Computed values

HfZrN2 (hafnium zirconium nitride) (space group P63/mmc, No. 194) by PBEsol → DOS within ~0.4 eV of EF 0.147 states/eV per atom
CaYSe2 (space group P4/mmm) by r2SCAN+SOC → DOS within ~0.4 eV of EF 0.309 states/eV per atom
Rh2K2SeS3 (space group Cm, No. 8) by PBEsol+DMFT → max. long-lived d moment (PM state) 0.000 Bohr magnetons, largest instantaneous d-shell magnetic moment 1.161 Bohr magnetons
GaNi4FeMnSi (space group P4/mmm, No. 123), superlattice with 1/1 periodicity by vdW-DF-cx → total magnetic moment per atom 0.86 μB per atom
Na2ZnFeF6 (space group C2/m), 1 + 1 superlattice by HSE06 → total magnetic moment per atom 0.40 μB per atom
BaSrAu2Si2 (barium strontium gold silicide) (space group P-6m2, No. 187), superlattice with 1/1 periodicity by r²SCAN → enthalpy of formation -0.69 eV per atom
intermetallic Ni3Cd (space group P63/mmc, No. 194) by r²SCAN → DOS within ~0.4 eV of EF 0.916 states/eV per atom, spin polarization around the Fermi energy -60.65 %, largest on-site spin moment 0.551 Bohr magnetons
silicon monophosphide, 2D form, 2L, θ = 180°, P atop Si by rVV10 → adhesion energy between the two layers 0.354 J/m²
intermetallic Y4PdPtAl2 (space group Pmm2, No. 25), superlattice with 1/1 periodicity by WC → calculated band gap Eg 0.00 eV
intermetallic Co3Ni3Pt2 (space group Pmmn, No. 59), superlattice with 2/2 periodicity by PBEsol → enthalpy of formation -0.07 eV per atom
BaSrO4 (barium strontium oxide) (space group P-1, No. 2), superlattice with 2/2 periodicity by r²SCAN (remark: doubtful) → mh* (harmonic average over directions) 3.044 m_e
TiNb (space group P-3m1), 2 + 2 superlattice by PBEsol → calculated band gap Eg 0.00 eV
sphalerite zinc monoselenide by r2SCAN+D3(BJ) → mh* (harmonic average over directions) 0.281 m_e [measured: hole mass = 0.6 m_e (density-of-states)]
NbGeO4 (space group P-421m), 2 + 2 superlattice by PBEsol → volume per atom 10.8 Å³/atom
intermetallic Cd2HfAlPd4 (space group P4/mmm, No. 123), superlattice with 1/1 periodicity by rSCAN (remark: doubtful: it includes the strain energy of another functional's geometry) → enthalpy of formation -0.60 eV per atom
LaAlTe2 (lanthanum aluminum telluride) (space group Pm, No. 6) by r²SCAN → K0 50 GPa